{"compound": "MnCo2NiAl4", "space_group": "#47", "system": "ordered P4/mmm structure", "method": "SevenNet-l3i5 (machine-learned potential)", "total energy with respect to the Pmmm-ordered phase [meV atom⁻¹]": 3.297}
{"compound": "HfWTi2O8", "space_group": "#6", "system": "+0.5% (001) biaxial strain", "method": "DFT (PBEsol)", "longest Ti bond length in the first coordination shell [Å]": 2.053, "εzz (z normal to the (001) plane) [%]": -0.645}